{"compound": "LaAl3Sn2O8", "space_group": "Pn-3m", "method": "r2SCAN", "atomic volume [Å^3/atom]": 15.7}
{"compound": "VS", "space_group": "Pmmn", "system": "temperature: 300, grain: 20", "method": "r2SCAN", "remark": "without scattering by spins", "largest eigenvalue of κ_lat (r2SCAN, phonon BTE, T = 300 K) [W/(m K)]": 23.71, "directionally averaged lattice thermal conductivity κ_l at room temperature for a monoisotopic composition (Peierls–Boltzmann equation, r2SCAN) [W/(m K)]": 19.57, "phononic thermal conductivity κ_ph parallel to the crystallographic a axis at room temperature from the BTE at the r2SCAN level [W/(m K)]": 23.71, "lattice thermal conductivity along the b axis at room temperature (BTE, r2SCAN) [W/(m K)]": 18.43, "c-axis κ_lat at room temperature from first-principles Boltzmann transport (r²SCAN) [W/(m K)]": 16.39}
{"compound": "Mn3Te", "space_group": "Pmmn", "method": "r2SCAN", "ρ [g/cm^3]": 5.80, "E_hull (compound itself excluded from the hull) [meV atom⁻¹]": 137, "cohesive energy of the solid [eV atom⁻¹]": 3.16, "electronic density of states at the Fermi level N(E_F) [per eV per atom]": 0.34}
{"compound": "CsGaTe2", "space_group": "C2/c", "method": "HSEsol", "atomic volume [Å^3/atom]": 39.9}
{"compound": "Fe2Pd", "space_group": "I4/mmm", "method": "r2SCAN", "net magnetization [Bohr magnetons per atom]": 2.12}
{"compound": "Ac2O3", "space_group": "Pnma", "method": "r2SCAN", "heat of formation [eV atom⁻¹]": -3.53}
{"compound": "Sb4Te3Se3", "space_group": "R3m", "system": "temperature: 600, bands: hse06, doping: 20", "method": "Boltzmann transport at a constant relaxation time (r2SCAN's bands fitted to HSE06's, with spin-orbit coupling)", "thermopower at 600 K for hole doping of 10²⁰ cm⁻³ within the constant scattering time approximation [uV/K]": 168, "p-type conductivity mass at 600 K and a doping level of 10²⁰ cm⁻³ [m₀]": 0.22, "p-type Fermi surface complexity factor N_v*K* at 10²⁰ cm⁻³ and 600 K": 6.6, "maximum p-type power factor at 600 K (τ = 10 fs) [μW/(cm K²)]": 36.5, "doping-optimized p-type power factor along the most favorable axis at 600 K for a 10 fs scattering time [μW/(cm K²)]": 40.9, "ratio of the maximum p-type power factor along the best axis to the worst-axis power factor at the same carrier concentration and 600 K": 1.5}
{"compound": "Y4BS3", "space_group": "Cmmm", "method": "PBEsol", "net magnetization [Bohr magnetons per atom]": 0.00}
{"compound": "Ba2MgTaO6", "space_group": "Fm-3m", "method": "r2SCAN", "degree of current spin polarization (negative when minority-spin dominated) [%]": -100, "lowest plasma frequency ω_p along any direction [eV]": 1.81, "highest Drude plasma frequency along any direction [eV]": 1.81, "ρλ product [10⁻¹⁶ Ω m²]": 29.5, "ρλ figure of merit along the optimum axis [10⁻¹⁶ Ω m²]": 29.5, "ρ × λ (worst-case axis) [10⁻¹⁶ Ω m²]": 29.5}
{"compound": "MgAl2Se4", "space_group": "I-4", "system": "bands: hse06, direction: fastest, kelvin: 300, field: 100, length: 50", "method": "ensemble Monte Carlo (on r2SCAN's valleys corrected by HSE06)", "electron peak velocity v_peak [10⁷ cm/s]": 1.28, "electric field to reach 90% of the maximum electron drift velocity [kV/cm]": 89, "drop in electron drift velocity from its peak to its value at twice the peak field [%]": 17, "drift velocity of electrons in an electric field of 100 kV/cm [10⁷ cm/s]": 1.22, "mean electron energy ⟨E⟩ (F = 100 kV/cm) [eV]": 0.106, "mean electron velocity over the first 50 nm of travel (E = 100 kV/cm) [10⁷ cm/s]": 1.21}
{"compound": "Ba3NiO4", "space_group": "Pmmm", "method": "HSE06", "ω of the strongest Raman mode in HSE06 [cm⁻¹]": 514, "Raman scattering efficiency of the strongest peak above 50 cm⁻¹ (HSE06) [10⁻⁹ per cm and steradian]": 118.2, "HSE06 Raman efficiency summed over all non-longitudinal modes above 50 cm⁻¹ [10⁻⁹ per cm and steradian]": 201.6, "fraction of the total integrated Raman intensity in the strongest peak (HSE06) [%]": 59, "highest Γ-point phonon frequency without LO–TO splitting (HSE06) [cm⁻¹]": 514}
{"compound": "(NO2)W2F13", "space_group": "P-1", "method": "HSE06", "calculated band gap [eV]": 6.03}
{"compound": "Zr3BeB5", "space_group": "R32", "method": "r2SCAN", "calculated band gap [eV]": 0.00}
{"compound": "Sc3BC3", "space_group": "Cmcm", "system": "spin-orbit: if heavy", "method": "r2SCAN", "logarithmic average phonon frequency ω_log [meV]": 28.1, "r2SCAN λ⟨ω²⟩ with spin-orbit correction where applied [meV²]": 568}
{"compound": "Ba2GeO4", "space_group": "P21/c", "method": "r2SCAN", "shear modulus μ [GPa]": 34, "Young's modulus E [GPa]": 87}
{"compound": "Cs3RbPb2Si2", "space_group": "P-42c", "method": "HSE06", "net magnetization [Bohr magnetons per atom]": 0.00}
{"compound": "Ba2Sr2AsPH2 (111) surface", "space_group": "P21", "method": "r2SCAN+rVV10", "E_surf [J/m²]": 0.62}
{"compound": "CaCu4Au", "space_group": "P-6m2", "method": "r2SCAN", "electron-phonon resistivity at 300 K [micro-ohm cm]": 7.5}
{"compound": "TlIn2I3 (01-12) surface", "space_group": "P-3m1", "method": "r2SCAN+rVV10", "E_surf [J/m²]": 0.26}
{"compound": "Sr4NiIn", "space_group": "P-1", "system": "wavelength: 633, thickness: 10", "method": "r2SCAN, for the best-conducting or the mean polarisation", "lowest plasmon excitation energy (polarization-averaged or polarized along the best-conducting direction) [eV]": 9.32}
{"compound": "rhombohedral alite (Ca3SiO5)", "method": "PBE0", "static dielectric constant ε_0": 9.7}
{"compound": "TaV3O6", "space_group": "R3", "system": "double counting: following, bands: r2scan, kelvin: 600, wavelength: 633", "method": "r2SCAN+DMFT at 600 K with no U on the anions, paramagnetic, at long wavelengths", "remark": "with a gap that is probably too wide", "n(ω→0) from DMFT": 2.58}
{"compound": "Au5Si3", "space_group": "Cmmm", "method": "r2SCAN", "atomic volume [Å^3/atom]": 18.8}
{"compound": "ScAl3O6", "space_group": "R3", "system": "temperature: 300, grain: 20", "method": "r2SCAN", "largest eigenvalue of κ_lat (r2SCAN, phonon BTE, T = 300 K) [W/(m K)]": 15.08, "directionally averaged lattice thermal conductivity κ_l at room temperature for a monoisotopic composition (Peierls–Boltzmann equation, r2SCAN) [W/(m K)]": 15.01, "four-phonon scattering fraction for heat-carrying modes at room temperature from the Boltzmann transport equation with r2SCAN [%]": 2.0, "phonon MFP at 50% of cumulative κ_L at room temperature from the Boltzmann transport equation with r2SCAN [nm]": 55.5, "phononic thermal conductivity κ_ph parallel to the crystallographic a axis at room temperature from the BTE at the r2SCAN level [W/(m K)]": 15.08, "lattice thermal conductivity along the b axis at room temperature (BTE, r2SCAN) [W/(m K)]": 15.08}